Simulation summary

## Ti5Sn3 (0001) surface in P63/mcm, #193
r2SCAN meta-GGA results
adsorption energy of Cl by r2SCAN: -2.69 eV
adsorption energy of OH by r2SCAN: -2.60 eV
adsorption energy of Cl less that of OH by r2SCAN: -0.08 eV

## Cs3BiTe4 in P1, #1
HSE06 hybrid DFT results
calculated band gap: 1.63 eV

## KRhP in P4/nmm, #129
vdW-DF3-opt2 results
volume: 25.9 Å³/atom

## MgSb2Te4 in C2/m, #12
r2SCAN+rVV10 results
energy of formation: -0.37 eV/atom

## K3GdO3 in C2/m, #12
r2SCAN meta-GGA results
largest atomic moment: 6.77 μB
magnetisation: 0.00 T
lead of parallel spins over the best other order: -1 meV per magnetic atom

## CsIr2P2 in I4/mmm, #139
DFT (PBE) results
density: 8.40 g/cm³
cohesive energy: 5.13 eV/atom
states at Fermi level: 0.24 per eV per atom

## Zr2ReTc (1 1 1) surface in Fm-3m, #225
r2SCAN+rVV10 results
work function: 3.88 eV

## La2GdAcO6 in Pm, #6
r2SCAN meta-GGA results
calculated band gap: 4.11 eV

## LiScC in P4/nmm, #129
r2SCAN meta-GGA results
bulk modulus: 103 GPa

## CsTl2I3 in Immm, #71
r2SCAN+rVV10 results
density: 5.38 g/cm³
energy above competing phases: 79 meV/atom
cohesive energy: 2.64 eV/atom

## Ba2InO3F in P4/nmm, #129
r2SCAN meta-GGA results
energy of formation: -2.81 eV/atom

## PdPt4Si in I4/mcm, #140
r2SCAN meta-GGA results
calculated band gap: 0.00 eV